Calculated properties

Within HSE06-D3(BJ)//r²SCAN+rVV10, the reaction O-AlMe2* + AcOH → O-AlMe(OAc)* + CH4 (co-reactant's ligand exchange; following O-H* + AlMe3 → O-AlMe2* + CH4; the grafted Al is bonded to one O and one OH of the surface) on α-cristobalite SiO2(101) with 4.9 single silanols per nm² (1.63 nm² cell) is found to have a slab ε_LUMO referenced to the vacuum level (after the step, any evolved gas removed) of -1.20 eV.